Computed values

At the DFT (LDA) level, Cr1 F6 Hf1 in No. 139 shows a wavenumber of the lowest-lying optical phonon at the Brillouin zone centre (negative if imaginary) of -29.84 cm⁻¹.
According to PET-OMAD-S (machine-learned potential), Ti4Si3Ge in P2/m has a wavenumber of the lowest-lying optical phonon at the Brillouin zone centre (negative if imaginary) of 19.20 cm⁻¹.
At the DFT-PBEsol level, As4 W3 in No. 139 shows a wavenumber of the lowest-lying optical phonon at the Brillouin zone centre (negative if imaginary) of 50.11 cm⁻¹.
At the DFT-r2SCAN level, O6 Rh2 Sr1 in No. 162 (remark: doubtful) shows a wavenumber of the lowest-lying optical phonon at the Brillouin zone centre (negative if imaginary) of 79.18 cm⁻¹.
According to DFT-PBEsol, Al1 Ir1 Rh1 Ti1 in No. 119 has a wavenumber of the lowest-lying optical phonon at the Brillouin zone centre (negative if imaginary) of 140.4 cm⁻¹.
According to DFT-PBEsol, SnGeSeTe in Pmmm has a wavenumber of the lowest-lying optical phonon at the Brillouin zone centre (negative if imaginary) of -115.7 cm⁻¹.
According to DFT-HSE06, ZrPd5Ga in P4/mmm has a wavenumber of the lowest-lying optical phonon at the Brillouin zone centre (negative if imaginary) of 103.0 cm⁻¹.
According to CHGNet 0.3.0 (machine-learned potential), niccolite (nickel arsenide) (+2.25% biaxial strain in (0001), no Poisson relaxation) has a wavenumber of the lowest-lying optical phonon at the Brillouin zone centre (negative if imaginary) of -74.05 cm⁻¹.
According to PET-OMat-S (machine-learned potential), a sheet of SnMgSSe (+0.75% biaxial strain in its plane) has a wavenumber of the lowest-lying optical phonon at the Brillouin zone centre (negative if imaginary) of 30.13 cm⁻¹.
According to DFT-r2SCAN, Hf1 V5 in No. 65 has a wavenumber of the lowest-lying optical phonon at the Brillouin zone centre (negative if imaginary) of 38.58 cm⁻¹.
According to PET-OMat-S (machine-learned potential), Ta2W4Mo in R-3m has a wavenumber of the lowest-lying optical phonon at the Brillouin zone centre (negative if imaginary) of 128.2 cm⁻¹.
According to EAM (force field), Co3 Ni2 Pd1 in No. 38 has a wavenumber of the lowest-lying optical phonon at the Brillouin zone centre (negative if imaginary) of 88.20 cm⁻¹.
According to MACE-MPA-0 (machine-learned potential), hcp Ni in P63/mmc (-1% biaxial strain in the (10-10) plane) has a wavenumber of the lowest-lying optical phonon at the Brillouin zone centre (negative if imaginary) of 138.3 cm⁻¹.
At the PET-OMat-S (machine-learned potential) level, Hg1 Mn1 Se1 Te1 in No. 115 (remark: not the ground state) shows a wavenumber of the lowest-lying optical phonon at the Brillouin zone centre (negative if imaginary) of 22.20 cm⁻¹.
At the DFT-PBEsol level, Au1 In1 Sn1 in No. 12 shows a wavenumber of the lowest-lying optical phonon at the Brillouin zone centre (negative if imaginary) of 34.49 cm⁻¹.
According to PET-OMat-S (machine-learned potential), Co3 Si1 Zn2 in No. 164 has a wavenumber of the lowest-lying optical phonon at the Brillouin zone centre (negative if imaginary) of 162.1 cm⁻¹.